With PBE0-D3(BJ)//ωB97X-D3(BJ), we obtain for the gas-phase protolysis Rh(C2H4)2Cp + HI → Rh(C2H4)2I + CpH (remark: the same calculation in ωB97M-V missed its lab check on transition metals' reaction enthalpies) an enthalpy change of the reaction at 298 K of 61.6 kJ mol⁻¹.